1. In8P7N [P3m1, trigonal]: SCAN (remark: doubtful: it includes the strain energy of another functional's geometry) mixing energy relative to InN and InP in the P63mc structure 49.03 meV per atom
2. In2PN [Pmc21, orthorhombic]: DFT (r2SCAN) mixing energy relative to InN and InP in the P63mc structure 104.0 meV per atom